- trigonal ZnMnPI (P3m1, No. 156): DFT-PBEsol (remark: not the ground state; doubtful: it includes the strain energy of another functional's geometry) formation enthalpy -0.01 eV/atom
- TiSiGe (F222): DFT-PBEsol formation enthalpy -0.57 eV/atom
- rhombohedral Ga3In2P5 (R3m, No. 160): DFT-PBEsol formation enthalpy -0.29 eV/atom
- SnP2 (Pa-3): MACE-MPA-0 (machine-learned potential) formation enthalpy -0.01 eV/atom
- monoclinic Ni4PdCoFe2 (C2/m, No. 12): MACE-MPA-0 (machine-learned potential) formation enthalpy -0.03 eV/atom
- orthorhombic Zr3HfO8 (Pmmm, No. 47): DFT (r2SCAN) (remark: doubtful: it includes the strain energy of another functional's geometry) formation enthalpy -3.77 eV/atom
- cubic InNa (Fd-3m, No. 227): MS2 (remark: doubtful: it includes the strain energy of another functional's geometry) formation enthalpy -0.16 eV/atom
- orthorhombic WNbCN (Pmm2, No. 25): SevenNet-l3i5 (machine-learned potential) formation enthalpy -0.46 eV/atom
- cubic InHf3N4 (Pm-3m, No. 221): PET-OMAD-S (machine-learned potential) formation enthalpy -1.29 eV/atom
- Sn2CN4 (Aea2): DFT-PBEsol formation enthalpy 0.26 eV/atom
- tetragonal BiFe2LiO4 (P4/nmm, No. 129): PBE+U formation enthalpy -1.65 eV/atom
- Ga2PAs (P3m1), P3m1 order with 33% unlike pairs: DFT-PBEsol formation enthalpy -0.35 eV/atom
- rhombohedral Nb4TaN5 (R-3m, No. 166): PET-OMat-S (machine-learned potential) formation enthalpy -0.91 eV/atom
- monoclinic NbTa3C4 (C2/m, No. 12): TPSS (remark: doubtful: it includes the strain energy of another functional's geometry) formation enthalpy -0.71 eV/atom
- cubic cadmium cobaltite (Fd-3m, No. 227): PBE+U formation enthalpy -1.35 eV/atom
- CdAs (Pbca): DFT (r2SCAN) formation enthalpy -0.16 eV/atom
- tetragonal TiZr3O8 (P4/mmm, No. 123): DFT (r2SCAN) formation enthalpy -3.50 eV/atom
- trigonal cesium bismuth double molybdate (P-3m1, No. 164): DFT-PBEsol formation enthalpy -1.98 eV/atom
- trigonal Sc2LuLaO6 (P-3m1, No. 164): MS2 (remark: doubtful: it includes the strain energy of another functional's geometry) formation enthalpy -3.52 eV/atom
- rhombohedral Ge2TiSnO6 (R3m, No. 160): MACE-MPA-0 (machine-learned potential) formation enthalpy -1.91 eV/atom
- GaInY2As4 (P4/mmm): PET-OMAD-S (machine-learned potential) formation enthalpy -0.69 eV/atom
- In4Ga2Sb3As3 (Cm): DFT (r2SCAN) (remark: doubtful: it includes the strain energy of another functional's geometry) formation enthalpy -0.29 eV/atom
- KLaBiTaO6 (P4mm): DFT-PBE formation enthalpy -2.45 eV/atom
- Hf2ZrNbO8 (Pmm2): rSCAN (remark: doubtful: it includes the strain energy of another functional's geometry) formation enthalpy -3.54 eV/atom